Computed values

Hf(NEt2)4 adsorbed on Si(100)-(2×1), with one H on each dimer atom, coverage 0.42 per nm², intact by r2SCAN+rVV10 → shortest nonbonded distance from adsorbate Hf to surface H 3.58 Å, largest change in C-H bond length on adsorption -0.013 Å, largest change in Hf-N bond length on adsorption -0.012 Å
HfCp2Me2 adsorbed on Si0.5Ge0.5(100)-(2×1), with one H on each dimer atom, non-dissociative adsorption, θ = 0.82 nm⁻² by r2SCAN+rVV10 (remark: one random arrangement of the alloy) → shortest nonbonded distance from adsorbate Hf to surface H 3.25 Å, largest change in Hf-C bond length on adsorption 0.032 Å
Hf(MeCp)2Me(OMe) adsorbed on α-cristobalite SiO2(101) with 2.4 OSiMe3 and 2.4 OH per nm², non-dissociative adsorption, θ = 0.61 nm⁻² by r2SCAN+rVV10 (remark: one of several forms of this termination) → shortest nonbonded distance from adsorbate Hf to surface H 3.16 Å, largest change in Hf-C bond length on adsorption -0.044 Å, largest change in C-C bond length on adsorption 0.013 Å
Hf(NEt2)4 adsorbed on β-Si3N4(0001) with 6.0 NH2 and 6.0 NH per nm², non-dissociative adsorption, θ = 0.67 nm⁻² by r2SCAN+rVV10 → shortest nonbonded distance from adsorbate Hf to surface H 3.36 Å, largest change in Hf-N bond length on adsorption 0.012 Å, largest change in C-N bond length on adsorption 0.012 Å